Computed values

Task: estimate the transition-state theory on RPBE//r²SCAN+rVV10 result for the etch step (*N)SiCl3 + Cl2(g) → *NCl + SiCl4(g) (Cl2 breaking the last Si-N back bond; once the site has reacted with 2 HCl) on β-Si3N4(0001) with 6.0 Cl and 6.0 NH per nm² (1.50 nm² cell) (remark: r2SCAN+rVV10 missed its lab check on barriers; a lower path may exist; includes the strain of a crowded layer).
Answer: log10 of the rate of passage through the TS in s⁻¹ per free site from the gas-phase reactant at 1 Torr and 25 °C -37.5, log10 of the rate of passage through the TS in s⁻¹ per free site from the gas-phase reactant at 1 Torr and 250 °C -20.4 and log10 of the rate of passage through the TS in s⁻¹ per free site from the gas-phase reactant at 1 Torr and 600 °C -11.2

Task: estimate the r²SCAN+rVV10 result for Mo(C6H6)2 adsorbed on bare Mo(110) (coverage 0.89 per nm², intact) (remark: partly dissociated, with a bond stretched by over 18%).
Answer: shortest Mo(ads)–Mo(surf) bond 2.53 angstrom, largest Mo-C bond length change upon adsorption 1.844 angstrom, maximum adsorption-induced C–C bond length change 0.100 angstrom and largest C-H bond length change upon adsorption 0.037 angstrom

Q: What does r²SCAN+rVV10 give for Ca$_{\mathrm{Ge}}$ in cristobalite-like GeSe$_2$ (I$\bar{4}$2d)?
A: The QTAIM charge of the Ca atom with the defect in the 0 charge state is 1.48 e and the QTAIM charge of the Ca atom with the defect in the -2 charge state is 1.47 e.

Q: What does r²SCAN+rVV10//rev-vdW-DF2 give for SiH$_3$SiH$_2$ adsorbed on a Rh(111) slab already carrying 2.5 Me-amd per nm² (1.57 nm² cell, Me-amd: N,N'-dimethylacetamidinate) (remark: the same calculation in rev-vdW-DF2 missed its lab check on clean surfaces; an adsorbate has partly split; the slab's lower magnetic state isn't used)?
A: The E$_f$ (vs. SiH$_4$(g), H$_2$(g)) is -4.67 eV.